DFT results

Cu2O (space group Pn-3m), interstitial Au by DFT-r2SCAN (remark: this charge state isn't settled) → nearest-neighbour Au–Cu distance, charge state +1 2.42 Å